DFT results

compound & symmetry & system & theory & remark & formation energy [eV] \\
\hline
WGeSi & I4mm & neutral antisite Ge on the Si sublattice, 27-atom host supercell, chemical potentials taken from the elemental phases & DFT (PBE) & doubtful: it includes the strain energy of another functional's geometry & 0.76 \\
NiAs-type CuSn & - & neutral antisite Sn on the Cu sublattice, supercell of 32 atoms, under copper-rich conditions & DFT (r2SCAN) & doubtful & 1.42 \\
AlGa$_{2}$In$_{3}$As$_{6}$ & P3m1 & neutral In vacancy (site 3 of 3), 36-atom host supercell, chemical potentials taken from the elemental phases & DFT (PBE) & doubtful: it includes the strain energy of another functional's geometry & 2.14 \\
GaIn$_{2}$As$_{2}$Sb & P3m1 & neutral antisite Sb on the Ga sublattice (next to 3 As and 1 Sb), 36-atom host supercell, chemical potentials taken from the elemental phases & DFT (PBEsol) & - & 1.34 \\
WHfN$_{2}$ & P-6m2 & neutral C in an interstitial position, 36-atom host supercell, chemical potentials taken from the elemental phases & DFT (PBE) & - & 3.88 \\
Mo$_{2}$WC$_{3}$ & P-6m2 & neutral H in an interstitial position, 24-atom host supercell, chemical potentials taken from the elemental phases & optB88-vdW & doubtful: it includes the strain energy of another functional's geometry & 0.68 \\
zinc-blende BeSe & F-43m & neutral Se vacancy, 54-atom cell, Be-rich & DFT-LDA & doubtful: it includes the strain energy of another functional's geometry & 3.45 \\
Si$_{6}$Ge$_{5}$C & Cm & neutral Si vacancy (site 3 of 4), 36-atom host supercell, chemical potentials taken from the elemental phases & DFT (PBEsol) & - & 1.58 \\